{"formula": "a-InZnO (In:Zn = 1:3)", "case": "O atom (bonded to 1 In and 3 Zn at 1.91 to 2.22 Å), pristine, quenched model 6", "xc": "HSE06 on r²SCAN geometries", "remark": "such values missed their lab check; a learned potential made the glass", "quadrupole coupling C_Q of ¹⁷O [MHz]": -2.64}
{"formula": "Sr,Ta-codoped polar orthorhombic ZrO₂ (Pca2₁) with 6.25% Sr and 12.5% Ta on the cation sites", "case": "stress-free, single Zr₂₆Ta₄Sr₂O₆₄ special quasirandom structure, collective polarization reversal through the nonpolar tetragonal intermediate", "xc": "DFT-LDA", "remark": "not checked against measurements; the tetragonal structure is distorted", "energy of the reversed state relative to the start, with the dopants left in place [meV per formula unit]": -11.6, "spontaneous polarization (half the charge switched along c) [μC/cm²]": 53.2}
{"formula": "amorphous In-Zn oxide (In:Zn = 5:1)", "case": "In atom (bonded to 5 O and 1 H; to 5 O without the defect; 1.99 Å from the defect) at interstitial H (charge -1; as H on metal; nearest metals In at 1.9 Å, In at 2.0 Å, Zn at 2.7 Å, In at 3.2 Å and In at 3.4 Å)", "xc": "LAK on r²SCAN geometries", "remark": "such values missed their lab check, which had only other elements; a learned potential made the glass; usually not the lowest form at this charge", "quadrupole coupling C_Q of ¹¹⁵In [MHz]": 181}
{"formula": "amorphous InGaZnO4 (cooled at 3 K/ps)", "case": "O atom (bonded to 2 In and 1 Zn; to 2 In and 2 Zn without the defect; 1.69 Å from the defect) at an O vacancy (charge +2; the missing O was bonded to 2 In and 2 Zn; nearest metals Zn at 2.1 Å, In at 2.2 Å, In at 2.3 Å, Zn at 2.5 Å and Ga at 2.7 Å)", "xc": "r2SCAN meta-GGA", "remark": "such values missed their lab check; a learned potential made the glass; includes a lasting rearrangement of the glass", "quadrupole coupling C_Q of ¹⁷O [MHz]": 5.01, "field-gradient asymmetry η": 0.18}
{"formula": "oxidation of the Si-Si linkage in Si(SiH₃)(OH)₂-SiH₃ (a molecular model of silicon) in aqueous media with Br₂ as the oxidant", "case": "3 extra explicit waters, c(etchant) = 1 mol/L, oxidation in one step", "xc": "ωB97M-V/SMD//B3LYP-D4", "remark": "this method missed its lab check", "electronic energy of the reactant complex relative to the separated reactants [kJ/mol]": -42.8, "electronic energy of the transition state relative to the separated reactants (2 Si-Br bonds form, Si-Si breaks and Br-Br breaks) [kJ/mol]": 4.3, "electronic energy of the product complex relative to the separated reactants [kJ/mol]": -409.7}
{"formula": "(0001) face of alpha-quartz SiO₂ bearing 9.7 fluorine atoms per square nanometer", "case": "etch step (*O)2SiF2 + HF(g) + H2O(g) → (*O)SiF3 + *OH + H2O(g) (HF breaking the Si-O back bond, with H2O as the proton's relay), 1.44 nm² slab model", "xc": "HSE06-D3(BJ)//r²SCAN+rVV10 with a ωB97M-V cluster correction", "remark": "r2SCAN+rVV10 missed its lab check on barriers; a barrierless path may exist; a better way to the gas may need less; a state may be no true minimum; the saddle may be that of another motion", "overall barrier (largest rise from any state to a later one, desorption included) [eV]": 0.88}
{"formula": "a-InGaO (In:Ga = 1:5)", "case": "O atom (bonded to 1 In and 2 Ga; 3.30 Å from the defect) at interstitial H (charge -1; as a hydroxyl; nearest metals Ga at 2.6 Å, Ga at 2.6 Å, Ga at 2.8 Å, Ga at 2.8 Å and In at 3.0 Å)", "xc": "r2SCAN meta-GGA", "remark": "such values missed their lab check; a learned potential made the glass; the structure isn't a minimum in HSE06; metals trap two of the electrons, and in HSE06 such forms are almost never as stable as charge +1; includes a lasting rearrangement of the glass", "quadrupole coupling C_Q of ¹⁷O [MHz]": 6.32, "field-gradient asymmetry η": 0.27}
{"formula": "OH* to H* + O* step over Si-terminated tetragonal MoSi₂(112) pre-covered by O at 7.3 per nm²", "case": "lateral cell area: 1.24 nm²", "xc": "optB88-vdW//rev-vdW-DF2", "remark": "not checked against measurements; the surface itself rearranges; the layer rearranges into a lower form than its reference; the layer has a lower arrangement that the search missed; may include a further rebuilding of the surface; the products may have a lower form, or attract", "reaction energy (each species adsorbed separately) [eV]": -0.65}
{"formula": "silicon diffusion along the Σ9 (114)[11̄0] symmetric tilt grain boundary in bcc W", "xc": "r2SCAN meta-GGA", "remark": "this method missed its lab check", "segregation energy from its most stable site in bulk W (negative if bound) [eV]": -1.72}
{"formula": "ferroelectric orthorhombic hafnium oxide", "case": "N-on-O substitution (N(O)), O site surrounded by 3 Hf atoms averaging 2.10 Å away, m_tot(q = +2) = 1 μB, m_tot(q = +1) = 0 μB, q = +1 not in its ground-state configuration", "xc": "HISS", "remark": "such values missed their lab check", "relaxation energy (charge +2, from the geometry of charge +1) [eV]": 1.34, "Huang Rhys factor (charge +2, from the geometry of charge +1)": 33, "effective phonon energy (charge +2, along the +2/+1 configuration coordinate) [meV]": 36, "relaxation energy (charge +1, from the geometry of charge +2) [eV]": 1.31, "Huang Rhys factor (charge +1, from the geometry of charge +2)": 35, "effective phonon energy (charge +1, along the +2/+1 configuration coordinate) [meV]": 33}
{"formula": "single Pb atom on free-standing monolayer 1H-MoSe₂ with a V_MoSe3 vacancy complex (one Mo and three neighbouring Se, cut from the upper face)", "case": "relaxed adsorption geometry, approach from above, periodic sheet of 77 atoms", "xc": "r²SCAN+rVV10", "highest filled level relative to the vacuum (on the atom's side) [eV]": -5.02, "lowest empty level relative to the vacuum (on the atom's side) [eV]": -4.59}
{"formula": "ZnTe", "sg": "F-43m", "case": "Al on Zn's site next to interstitial H, charge 0, C3v symmetry, local vibrational mode: the 3rd highest of 3, 2-fold degenerate", "xc": "PBEsol at r²SCAN's lattice", "harmonic wavenumber (64-site cell, one k-point) [cm-1]": 302}